Simulation summary

Formula & Symmetry & Case & Theory & Remark & Result \\
\hline
SrMgCuSi2 & No. 119 & - & PBEsol & - & ρ(300 K) 12.0 μΩ cm \\
Ti4WCo3 & No. 123 & - & MS0 & - & electronic density of states near the Fermi level (within about 0.2 eV) 0.926 states/eV per atom \\
Sn2Sb2Te5 & P-3m1 & - & rVV10 & - & formation enthalpy -0.20 eV/atom \\
TaW4 & No. 166 & -1% biaxial strain in the (11-20) plane & HSE06 & - & electronic density of states near the Fermi level (within about 0.2 eV) 0.305 states/eV per atom; ΔE vs. the undeformed cell 4.722 meV per atom; mean in-plane normal stress in the tension-positive convention -4.931 GPa \\
MgTe & No. 225 & - & r2SCAN0 & doubtful: it includes the strain energy of another functional's geometry & relative energy vs. the sphalerite-type polymorph 75.03 meV per atom \\
LuCuGe & P63/mmc & on the lattice of LuCuSi & r2SCAN & - & calculated VBM–CBM gap 0.00 eV \\
Sr2Si3Al & No. 187 & - & PBEsol & - & calculated VBM–CBM gap 0.00 eV \\
PtCuPTe2 & No. 36 & - & HLE17 & - & electronic density of states near the Fermi level (within about 0.2 eV) 0.247 states/eV per atom \\